DFT results

According to collision-limit rate theory on r2SCAN-D4//ωB97X-D3(BJ), the gas-phase ligand exchange InCp + AlCl3 → InCl + AlCpCl2 (remark: not checked against measurements; no saddle was found, and the real rate may be far lower; one step's saddle wasn't found in DFT) has an upper bound on log10 k_HPL at 100 °C (k in cm³/molecule/s) of -12.6, an upper bound on log10 k_HPL at 200 °C (k in cm³/molecule/s) of -11.8, an upper bound on log10 k_HPL at 300 °C (k in cm³/molecule/s) of -11.3 and an upper bound on log10 k_HPL at 400 °C (k in cm³/molecule/s) of -10.9. At the collision theory for hard spheres 5 Å across level, the homogeneous gas reaction AlCl₃ + SiF₂ → Al(SiClF₂)Cl₂ (bond insertion) (remark: not checked against measurements; no saddle was found, and the real rate may be far lower; may be far slower at low pressure) shows an upper bound on log10 k_HPL at 100 °C (k in cm³/molecule/s) of -9.5, an upper bound on log10 k_HPL at 200 °C (k in cm³/molecule/s) of -9.4, an upper bound on log10 k_HPL at 300 °C (k in cm³/molecule/s) of -9.4 and an upper bound on log10 k_HPL at 400 °C (k in cm³/molecule/s) of -9.4. According to collision theory for hard spheres 5 Å across, the gas-phase abstraction Ru(C2H5)Cp(CO)2 + OH → Ru(CH3CH)Cp(CO)2 + H2O (remark: not checked against measurements; no saddle was found, and the real rate may be far lower) has an upper bound on log10 k_HPL at 100 °C (k in cm³/molecule/s) of -9.3, an upper bound on log10 k_HPL at 200 °C (k in cm³/molecule/s) of -9.2, an upper bound on log10 k_HPL at 300 °C (k in cm³/molecule/s) of -9.2 and an upper bound on log10 k_HPL at 400 °C (k in cm³/molecule/s) of -9.1. According to collision-limit rate theory on r2SCAN-D4//ωB97X-D3(BJ), the homogeneous gas reaction TiCl₃ + H → TiCl₂ + HCl (abstraction by H) (remark: not checked against measurements; no saddle was found, and the real rate may be far lower; one step's saddle wasn't found in DFT) has an upper bound on log10 k_HPL at 100 °C (k in cm³/molecule/s) of -11.5, an upper bound on log10 k_HPL at 200 °C (k in cm³/molecule/s) of -10.7, an upper bound on log10 k_HPL at 300 °C (k in cm³/molecule/s) of -10.2 and an upper bound on log10 k_HPL at 400 °C (k in cm³/molecule/s) of -9.8. According to collision-limit rate theory on r2SCAN-D4//ωB97X-D3(BJ), the metathesis reaction CuI + Zn(C₂H₅)₂ → Cu(C₂H₅) + Zn(C₂H₅)I in the gas phase (remark: not checked against measurements; no saddle was found, and the real rate may be far lower) has an upper bound on log10 k_HPL at 100 °C (k in cm³/molecule/s) of -9.6, an upper bound on log10 k_HPL at 200 °C (k in cm³/molecule/s) of -9.5, an upper bound on log10 k_HPL at 300 °C (k in cm³/molecule/s) of -9.5 and an upper bound on log10 k_HPL at 400 °C (k in cm³/molecule/s) of -9.5. According to collision theory for hard spheres 5 Å across, the homogeneous gas reaction SiH₃N(CH₃)₂ + SiH₂ → CH₃N(CH₃)SiH₂SiH₃ (bond insertion) (remark: not checked against measurements; no saddle was found, and the real rate may be far lower; may be far slower at low pressure) has an upper bound on log10 k_HPL at 100 °C (k in cm³/molecule/s) of -9.3, an upper bound on log10 k_HPL at 200 °C (k in cm³/molecule/s) of -9.3, an upper bound on log10 k_HPL at 300 °C (k in cm³/molecule/s) of -9.2 and an upper bound on log10 k_HPL at 400 °C (k in cm³/molecule/s) of -9.2. At the collision-limit rate theory on r2SCAN-D4//ωB97X-D3(BJ) level, the metathesis reaction CuI + AlCl₃ → CuCl + AlCl₂I in the gas phase (remark: not checked against measurements; no saddle was found, and the real rate may be far lower; the pair may be trapped as a complex) shows an upper bound on log10 k_HPL at 100 °C (k in cm³/molecule/s) of -16.8, an upper bound on log10 k_HPL at 200 °C (k in cm³/molecule/s) of -15.1, an upper bound on log10 k_HPL at 300 °C (k in cm³/molecule/s) of -14.0 and an upper bound on log10 k_HPL at 400 °C (k in cm³/molecule/s) of -13.3.